Simulation summary

When an O dangling bond (backed by one Si) with F in place of the O near the interface of SiO2 on Si0.5Ge0.5(001) strained to Si (5.5 Å into the amorphous SiO2 from interface 1) is calculated with HISS (remark: one site in one model; not checked against measurements), the passivation reaction energy (negative if exothermic) exchanging atoms with F2 molecules and O2 molecules at a Fermi level at mid-gap of Si0.5Ge0.5 is -2.98 eV.